Relaxed structures from a DFT study of cleavage through a sheet of La on Cu sites in the (100) plane of Cu (Fm-3m); 3.92 La per nm² or 1 per 4 primitive cells of the plane, neutral cell, cut between atomic planes 1.79 Å apart

They can include metastable forms, forms that only their symmetry keeps from distorting, and reference structures, such as a clean host or a free molecule. Many lattices were held, and may come from another functional. Learned potentials proposed many of the starting structures, and made any amorphous part.

A slab (31 Cu and 1 La atoms), relaxed in r2SCAN with the first 8 atoms held:
32
Lattice="5.0534 0 0 0 5.0534 0 0 0 25" pbc="T T F"
Cu 0 0 11.61
Cu 2.527 0 11.61
Cu 0 2.527 11.61
Cu 2.527 2.527 11.61
Cu 1.263 1.263 13.397
Cu 3.79 1.263 13.397
Cu 1.263 3.79 13.397
Cu 3.79 3.79 13.397
Cu 1.266 1.266 6.295
Cu 3.787 1.266 6.295
Cu 1.266 3.787 6.295
Cu 3.788 3.787 6.295
Cu 0 0 8.026
Cu 2.526 0 8.025
Cu 0 2.527 8.025
Cu 2.527 2.526 8.028
Cu 1.263 1.263 9.821
Cu 3.79 1.263 9.821
Cu 1.263 3.79 9.821
Cu 3.79 3.79 9.821
Cu 0.004 0 15.195
Cu 0.006 2.528 15.179
Cu 2.523 2.527 15.175
Cu 2.521 5.052 15.179
Cu 3.801 1.255 16.949
Cu 1.259 1.256 16.984
Cu 1.249 3.808 16.99
Cu 3.794 3.791 16.955
Cu 2.602 0.008 18.654
Cu 5.014 2.516 18.654
Cu 2.502 2.533 18.804
La 0.093 5.041 19.882

A periodic cell of the crystal with a sheet of the guest (Cu31La), relaxed in r2SCAN with its height free:
{"group": "P4/mmm", "cell": {"a": 5.053, "c": 15.001}, "sites": [["Cu", "1a", 0, 0, 0], ["Cu", "1c", 0.5, 0.5, 0], ["Cu", "1d", 0.5, 0.5, 0.5], ["Cu", "2e", 0, 0.5, 0.5], ["Cu", "2f", 0, 0.5, 0], ["Cu", "2g", 0, 0, 0.2441], ["Cu", "2h", 0.5, 0.5, 0.2334], ["Cu", "4i", 0, 0.5, 0.2399], ["Cu", "8r", 0.2478, 0.2478, 0.1195], ["Cu", "8r", 0.2612, 0.2612, 0.3594], ["La", "1b", 0, 0, 0.5]]}
